When a 20-µm-thick diamond-cubic carbon drift layer doped at 5×10¹⁵ cm⁻³ is calculated with PBE electron-phonon scattering with PBE bands corrected to HSE06, in an energy-diffusion equation, the electrons' drift velocity at breakdown is 1.77 10⁷ cm/s.